{"formula": "monoclinic HfO2", "case": "fluorine–hydrogen defect pair (F(O)–H(i)), on the O site with 3 Hf neighbours at a mean 2.08 Å, net spin 1 μB at charge +1 and 0 μB at charge 0, in a metastable form at charge +1", "xc": "DD-r2SCAN", "remark": "one charge is never the lowest (negative U); such values missed their lab check", "vertical PL energy, conduction band electron captured by the defect at q = +1 [eV]": 1.55, "vertical absorption energy for exciting an electron from the defect at charge 0 to the conduction band [eV]": 5.67}
{"formula": "β-Si3N4", "sg": "P63/m", "case": "Sb on N's site, on the N site with 3 Si neighbours at a mean 1.74 Å, net spin 1 μB at charge +1 and 0 μB at charge 0", "xc": "DD-r2SCAN", "remark": "it has rearranged away from the named sites; one charge is never the lowest (negative U); such values missed their lab check", "vertical PL energy, conduction band electron captured by the defect at q = +1 [eV]": 3.28, "vertical absorption energy for exciting an electron from the defect at charge 0 to the conduction band [eV]": 5.82, "vertical emission energy for radiative capture of a hole by the defect in charge state 0 [eV]": 1.13, "vertical photoionisation energy for hole release from charge state +1 [eV]": 3.67}